Computed values

According to PBE+D3(BJ), ordered Cd0.75Hg0.25Se (P3m1, #156) (remark: doubtful: the gap is so narrow that the bands may be crossed or inverted) has a computed energy gap of 0.11 eV.